With PBEsol, harmonic, we obtain for BaSmCu2O5 [P4/mmm] a lowest non-acoustic phonon frequency at Γ using the PBEsol functional (negative values denote imaginary modes) of 82 cm^-1, a highest Γ-point phonon frequency without LO-TO splitting (PBEsol) of 513 cm^-1, a lowest phonon frequency at cell-doubling q-points (PBEsol, negative if imaginary) of 53 cm^-1, a PBEsol frequency of the most unstable phonon mode (negative, or 0 if no mode is unstable) of 0 cm^-1, a maximum phonon frequency (PBEsol) of 529 cm^-1 and a mean vibrational frequency calculated with the PBEsol functional of 268 cm^-1.
With phonons alone in PBEsol, at 300 K, we obtain for AuSrSi [P$\bar{6}$m2, No. 187] an electron mean free path at room temperature of 6.2 nm.
With rev-vdW-DF2, we obtain for Li$_{2}$HfF$_{6}$ (lithium hexafluorohafnate) [P$\bar{3}$1m, No. 162] a heat of formation of -3.57 eV per atom.
Calculations on MgCaGe$_{2}$O$_{6}$ [C2/c, No. 15] with r²SCAN yield an ε$_{∞}$ (r2SCAN) of 3.20.